Simulation summary

Calculations on a single Ti impurity atom in glassy SiOₓ with x = 1.5 (lowest-energy site per supercell, averaged over supercells) with PBEsol on r2SCAN geometries (remark: not checked against measurements; the glass is a bond-switching model; charge or spin leaves the guest in some cells) yield a transition level above valence band (+2/+1) of 0.28 eV and a transition level above valence band (+1/0) of 1.49 eV. Calculations on one impact of a neutral 50 eV Ar atom on HCl-treated α-cristobalite SiO2(101), 4.9 single silanols and 2.5 added HCl per nm² (incident along the normal, aimed at a point 0.1 Å from the highest Si atom, on a line that passes 1.16 Å from H 0.5 Å above the top and 0.81 Å from O 0.1 Å below the top, slab at 0 K, at the moment of the greatest force on the projectile) with r2SCAN (remark: not checked against measurements; one trajectory, not a mean) yield a potential energy (relative to the slab at rest and the projectile far away) of 12.18 eV. With r2SCAN with a full core hole, we obtain for an O atom (of a hydroxyl; neighbours Zn at 2.01 Å (which has 4 O), Ga at 2.15 Å (5 O), In at 2.30 Å (5 O); H at 0.993 Å; 0.99 Å from the defect) at interstitial H (charge +1; as a hydroxyl; nearest metals Zn at 2.5 Å, Ga at 2.6 Å, Zn at 2.6 Å, In at 2.6 Å and In at 2.8 Å) in a-InGaZnO4 (low density, 4.75 g/cc) (smeared by 1 eV, energy axis anchored to the peak position measured for ZnO) (remark: not checked against measurements; a learned potential made the glass) a peak cross-section of the O K-edge absorption (1st of 2 peaks) of 1.15 Mb and a peak cross-section of the O K-edge absorption (2nd of 2 peaks) of 1.49 Mb. Calculations on H2O on Ru(10-15) + 1.2 chd/nm² precoverage (1.69 nm² cell, chd: 1,3-cyclohexadiene) with rev-vdW-DF2 (remark: this method missed its lab check on clean surfaces) yield an adsorption energy (negative if bound) of -0.66 eV. Calculations on a single Mg atom adsorbed at an A-type, square-microfaceted step of Au(111) with r2SCAN+rVV10 (remark: the adatom is metastable, as it's lower once it enters or rearranges the surface) yield an energy at the step's foot relative to the terrace of -0.794 eV. Calculations on the etch step *RuF + *F → RuF2(g) (the Ru is an adatom, and takes F from the terrace) on RuAl(110) with 1.0 fluorine atoms per square nanometre on the terrace (1.00 nm² surface cell) with r2SCAN+rVV10 (remark: not checked against measurements; r2SCAN+rVV10's magnetism here may be an artefact; the open-shell product is less sure) yield an overall barrier (largest rise from any state to a later one, desorption included) of 4.54 eV. With r2SCAN-D4/SMD//B3LYP-D4, we obtain for the aqueous cleavage of the Si-H bond of SiH(NH2)2-H (a cluster model of hydrogen-rich nitride or polysilazane) by HF2⁻ (3 further explicit waters, etchant at 1 mol/L, an alternative to the lowest path found, associative path) (remark: this method missed its lab check) a Gibbs energy barrier at 25 °C (largest rise from the reactants or any minimum reached first) of 81.1 kJ/mol. Calculations on the aqueous conversion of [Y(C2H4NO2)2(H2O)4]⁺ (dodecahedral, singlet, ligand bound by 2 amine N and 2 carboxyl O) to [Y(C2H4NO2)(C2H5NO2)(OH)(H2O)4]⁺ (square antiprismatic, singlet, ligand bound by 1 amine N and 2 carboxyl O, protonated at amine N) (balanced by liquid water; ligand, in any protonation state: glycinate) with r2SCAN-D4/SMD//B3LYP-D4 with no outer waters (remark: not checked against measurements) yield a standard Gibbs energy change at 25 °C of 6.9 kJ/mol. With RPBE, we obtain for diffusion of the Ir vacancy along the coincidence interface of IrAl(110) with Ta-terminated WC-type TaN(0001) (9:16 lattice match, 5.9° rotation, strains of -0.4% and -4.2% in TaN) (remark: the same calculation in r2SCAN missed its lab check; an idealized interface) a migration barrier in the easiest direction minus the bulk's, plus the segregation energy of -0.05 eV. With ωB97X-D3(BJ), we obtain for the gas-phase protolysis Ta((CH3)3CN)(N(CH3)2)3 + HCOOH → Ta((CH3)3CN)(N(CH3)2)2(HCOO) + HN(CH3)2 a Ta-N distance (reacting bond in the first reactant) of 2.00 Å, a Ta-N Mayer bond order (reacting bond in the first reactant) of 1.06, a Hirshfeld charge on the Ta in the first reactant of 0.67 e, a H-O distance (reacting bond in the second reactant) of 0.97 Å and a H-O Mayer bond order (reacting bond in the second reactant) of 0.95. Calculations on a C atom (bonded to 3 H and N) of intact adsorbed HNEtMe on hydroxylated monoclinic HfO2(-111), with 2.3 terminal OH and 2.3 bridging OH per nm² (coverage 0.76 per nm²) with HSE06 ΔSCF on r2SCAN+rVV10 geometries (remark: not checked against measurements) yield a core-level C 1s binding-energy shift (relative to C bonded to 3 H and N in gaseous HNEtMe) of -0.71 eV. With r2SCAN, we obtain for Ag diffusion along the Σ17 (410)[001] symmetric tilt grain boundary in fcc Cu (remark: this method missed its lab check) an activation energy including any defect formation (along [1-40]) of 2.11 eV. Calculations on single Sc atom on suspended h-BN monolayer with a tetravacancy centred on one N whose 6 edge atoms are each terminated by one H with rev-vdW-DF2 on r2SCAN+rVV10 geometries (remark: not checked against measurements; a lower state that displaces an atom of the sheet isn't counted) yield a barrier to pass through the sheet from its deepest site of 0.75 eV. Calculations on the A step (close-packed, with a square microfacet) on the (111) surface of Ni (Fm-3m) (unreconstructed, one layer high) with r2SCAN+rVV10 on rescaled PBEsol geometries (remark: not checked against measurements; not resolved from the numerical error) yield a step-step repulsion coefficient A (in an energy per length of A/w² for terraces of width w) of 55 meV Å. With PBEsol, we obtain for layered hexagonal (held flat) AlN with C on 4.17% of the anion sites and O on 4.17% of the anion sites (no applied stress or strain, modeled with an Al48C2N44O2 cell) (remark: not checked against measurements) an energy relative to the wurtzite phase of 171.7 meV per formula unit. With r2SCAN ΔSCF on r2SCAN+rVV10 geometries, we obtain for a surface W atom (bonded to 10 W, and to Cl and Zr of the adsorbate; 0.1 Å above the adsorbate-free surface's top heavy atom; one of 4 alike) beside intact adsorbed ZrCl4 on clean (110) surface of tungsten (adsorbate coverage of 0.88 per nm²) (remark: its lab check passed, but had no case like this; partly dissociated, with a bond stretched by over 18%) a core-level W 4f7/2 binding energy (from the Fermi level, calibrated to one measured line) of 31.24 eV, a core-level W 4f7/2 binding-energy shift (relative to the substrate's own line) of -0.15 eV, an initial-state part of the W 4f7/2 shift (relative to the substrate's own line) of -0.02 eV and a final-state (screening) part of the W 4f7/2 shift (relative to the substrate's own line) of -0.13 eV.